Simulation summary

With TPSS, we obtain for HfTiAl in P63/mmc an E_f of -0.25 eV per atom.
Calculations on BiPd6Zr in P4/mmm with HSE yield an E_f of -0.71 eV per atom.